Simulation summary

[HISS] B5N2SbPAs [Cm] (remark: doubtful: the cell and its end members may not have kept one structure): energy of mixing from B5N2P2As and B5N2Sb2As in the Cm structure = 17.65 meV/atom